Calculated properties

[HSE06 on r2SCAN geometries] amorphous InGaZnO4 with a low mass density of 5.24 g cm⁻³, O atom (bonded to 4 In; 2.92 Å from the defect) at an O vacancy (charge +2; the missing O was bonded to 2 In and 1 Ga; nearest metals In at 2.4 Å, Ga at 2.5 Å, In at 2.6 Å, Ga at 3.2 Å and In at 3.4 Å) (remark: such values missed their lab check; a learned potential made the glass): ¹⁷O quadrupolar coupling constant C_Q = -2.83 MHz